DFT results

Calculations on intermetallic HgSnBi2 in R-3m with r²SCAN+rVV10 yield a net spin moment of 0.00 μB per atom.